Calculated properties

compound & symmetry & case & experimental value & method & remark & result \\
\hline
Ag3Hg & Pm-3m & - & - & r2SCAN+rVV10 & - & density of states within about 0.2 eV of the Fermi level 0.248 states/eV per atom; mean Fermi velocity 13.75 10⁵ m/s; shear modulus (Hill average) 26.43 GPa; Young's modulus (Hill average) 73.02 GPa; elastic constant C11 121.9 GPa; elastic constant C12 93.34 GPa \\
orthorhombic ordered W$_{0.5}$Mo$_{0.5}$Ge$_{0.5}$Si$_{1.5}$ & Amm2 & - & - & GGA-PBEsol & - & energy of formation -0.41 eV/atom \\
rhombohedral PbSb$_2$Te$_4$ & R$\bar{3}$m & +1.5% biaxial strain in the (0001) plane & - & rev-vdW-DF2 & doubtful: the gap is so narrow that the bands may be crossed or inverted & calculated smallest direct gap 0.113 eV \\
monoclinic ordered Ge$_{0.2}$Si$_{0.8}$ & C2/m & +3% uniaxial strain along [010], other dimensions held & - & GGA-PBE & - & hole mass (harmonic mean over directions) 0.188 m_e; energy relative to the unstrained cell 9.491 meV/atom; uniaxial stress, positive in tension 4.752 GPa \\
cubic ordered Ba$_{0.5}$Sr$_{0.5}$Hf$_{0.5}$Ti$_{0.5}$O$_3$ & F$\bar{4}$3m & -2.4% biaxial strain in the (001) plane & - & GGA-PBEsol & - & mean in-plane stress, positive in tension -10.57 GPa \\
monoclinic ordered Sn$_{0.5}$Ge$_{0.5}$Sb$_2$S$_4$ & C2/m & - & - & rVV10 & - & volume 24.7 Å³/atom \\
trigonal ordered NbS$_{0.5}$SeTe$_{0.5}$ & P3m1 & P3m1 order with 27% unlike pairs & - & rev-vdW-DF2 & - & volume 22.5 Å³/atom \\
Mg2InAl3O8 & Cm & -2.4% biaxial strain in the (100) plane, other dimensions held & - & GGA-PBEsol & - & mean electron mass 0.34 m_e \\
monoclinic PtSe$_2$Te$_2$V & P2/m & - & - & r2SCAN+rVV10 & - & density of states within about 0.2 eV of the Fermi level 0.487 states/eV per atom; spin polarisation near the Fermi level 29.97 %; largest spin moment on one atom 1.763 μB \\
orthorhombic O$_6$PbSnSrTi & Pmmm & at 2.5 GPa & - & r²SCAN & - & hole mass (harmonic mean over directions) 0.604 m_e \\
monoclinic Ca$_2$FeO$_6$Sb & P2$_1$/m & +4.5% biaxial strain in the (100) plane, other dimensions held & - & MACE-MPA-0 (machine-learned potential) & not the ground state & energy relative to the unstrained cell 47.62 meV/atom; mean in-plane stress, positive in tension 12.58 GPa \\
orthorhombic ordered In$_{0.2}$Ga$_{0.4}$Al$_{0.4}$Sb & Imm2 & - & - & PBE+D3(BJ) & - & hole mass (harmonic mean over directions) 0.070 m_e \\
trigonal C$_6$Si$_5$Sn & P3m1 & -3.6% biaxial strain in the (10-10) plane & - & GFN1-xTB (tight binding) & - & volume 11.0 Å³/atom \\
orthorhombic ordered WS$_{1.5}$Te$_{0.5}$ & Imm2 & -0.5% uniaxial strain along [100] & - & rev-vdW-DF2 & - & calculated band gap 0.19 eV \\
CuAu-ordered In$_{0.5}$Ga$_{0.5}$Sb & P$\bar{4}$m2 & +1% biaxial strain in the (001) plane & - & GGA-PBEsol & - & lowest optical phonon at the zone centre (negative if imaginary) 42.59 cm⁻¹ \\
monoclinic PtS$_2$Se$_2$Sn & P2/m & - & - & PBE+D3(BJ) & - & volume 21.6 Å³/atom \\
trigonal MgPbSeTe & P3m1 & - & - & PET-OMat-S (machine-learned potential) & - & bulk modulus 32 GPa \\
tetragonal titanium aluminide (TiAl) & P4/nmm & -1.5% uniaxial strain along [100] & - & MEAM (force field) & - & volume 16.7 Å³/atom \\
aluminum arsenide (AlAs) & - & +1% biaxial strain in the (001) plane, other dimensions held & unstrained AlAs (F-43m): electron mass 0.71 m_e (low temperature) & GGA-PBEsol & doubtful: the result may have an error that comes from the set-up or the analysis & mean electron mass 0.33 m_e \\
tetragonal As$_2$B$_4$NP & P$\bar{4}$2m & - & - & PET-OMat-S (machine-learned potential) & - & shear modulus (Hill average) 142.4 GPa; Young's modulus (Hill average) 331.4 GPa; elastic constant C11 330.6 GPa; elastic constant C12 79.72 GPa; elastic constant C13 84.21 GPa; elastic constant C33 322.1 GPa \\
tetragonal GeMgO$_2$ & P4mm & at 1.5 GPa & - & GLLB-SC & - & hole mass (harmonic mean over directions) 1.407 m_e \\
rutile platinum(IV) oxide & P4$_2$/mnm & - & PtO2 (phase not stated): formation enthalpy -133.3 kJ/mol & GGA-PBE & doubtful: it includes the strain energy of another functional's geometry & energy of formation -0.43 eV/atom \\
HfZrNbN3 & Imm2 & - & - & r²SCAN & doubtful: it includes the strain energy of another functional's geometry & energy of formation -1.73 eV/atom \\
Cu2TeSe & P-6m2 & at 6 GPa & - & GGA-PBE & - & lattice constant a 4.094 Å; lattice constant c 17.59 Å; density 6.510 g/cm³; mean distance to the nearest neighbour 2.419 Å; mean distance from the Te site to its first shell of neighbours 2.474 Å \\